DFT results

When a single hafnium adatom at a close-packed step of Cu(100) is calculated with RPBE (remark: the same calculation in r2SCAN+rVV10 missed its lab check on metal adatoms; the adatom is metastable, as it's lower once it enters or rearranges the surface), the adsorption energy of the adatom attached to the step from the lower terrace, free-atom reference (negative = bound) is -4.677 eV.
We ran DFT-PBEsol on one In adatom at the triangular-microfaceted B step of the Ag(111) surface (remark: the same calculation in r2SCAN+rVV10 missed its lab check on metal adatoms) and found that its adsorption energy of the adatom attached to the step from the lower terrace, free-atom reference (negative = bound) is -3.206 eV.